DFT results

| crystal | symmetry | system | method | density of states within about 0.4 eV of the Fermi level [states/eV per atom] |
|---|---|---|---|---|
| Cu<sub>2</sub>GeS<sub>3</sub> | Cm | - | DFT-LDA | 0.146 |
| Sr<sub>3</sub>TaAl<sub>2</sub>O<sub>9</sub> | P-3m1 | - | r2SCAN meta-GGA | 0.344 |
| Ta<sub>2</sub>CuS<sub>4</sub> | P3m1 | N<sub>S</sub> defect (site 4 of 4), 1 of 16 replaced | r2SCAN+D3(BJ) | 0.362 |
| TiAgAl<sub>2</sub> | I-4m2 | Al<sub>Ag</sub><sup>0</sup> defect, simulation box of 36 atoms | HSE06 hybrid DFT | 0.595 |